[vdW-DF-cx] Zr6C3N2 [No. 12]: density of electronic states g(E) within roughly 0.4 eV on either side of the Fermi level = 0.309 states/eV per atom
[r2SCAN+D3(BJ)-ATM] MoSr3O6 [No. 148], La on the Sr site, sublattice concentration 1/12: computed largest gap near EF = 2.658 eV, computed HOMO-LUMO gap = 0.314 eV
[optB86b-vdW] AgYS2 [No. 113] (remark: doubtful: it includes the strain energy of another functional's geometry): formation energy per atom = -1.5 eV atom⁻¹
[OFR2] HfSn2S6 [P-31m], sheet, 3 layers: EA = 5.6 eV
[PBEsol] Cr2AlC [R3m], (11-20) surface, 8.4 Å film: work function = 4.1 eV
[r²SCAN] HfZr3Sb2P2 [P3m1], (11-20) surface, 7.6 Å film: specific surface energy = 1.6 J/m^2
[r²SCAN] stannite CdCu2SiTe4, Ga on the Cd site, sublattice concentration 1/4: lattice constant a = 6.184 angstrom, c = 11.69 angstrom, mean dopant-site bond length (CN = 4) = 2.745 angstrom, change in cell volume per atom = -0.524 %
[r2SCAN+D3(BJ)-ATM] RhZn2Al6 [P-62m], (10-10) surface, 6.1 Å film: computed E_gap = 0.0 eV
[HISS] Cr2VScO6 [No. 146], neutral Sc-on-vanadium antisite defect, calculated in a cell of 40 atoms: computed largest gap near EF = 4.303 eV, computed HOMO-LUMO gap = 4.303 eV, M_tot per cell = 18 μB, maximum local spin moment = 2.612 μB
[PET-OMat-S (machine-learned potential)] NbMo2VSe8 [No. 187], neutral Mo vacancy, vs. pure elements, 36 atoms/cell (remark: doubtful: it includes the strain energy of another functional's geometry): formation energy = 4.5 eV
[r2SCAN+SOC] Rh7Sc4Ge6 [No. 229], Al on the Ge site, sublattice concentration 1/12: density of electronic states g(E) within roughly 0.4 eV on either side of the Fermi level = 0.425 states/eV per atom
[r²SCAN] ordered Sc2As0.5Sb0.5Bi [No. 10], Te on the Sb site, sublattice concentration 1/4: substitutional energy = -0.6 eV